First-principles data

With vdW-DF-C09, we obtain for SrCa3Zn2W2O12 (space group P1) a mixing enthalpy with respect to P21/c Sr2ZnWO6 and P21/c Ca2ZnWO6 of 8.912 meV/atom.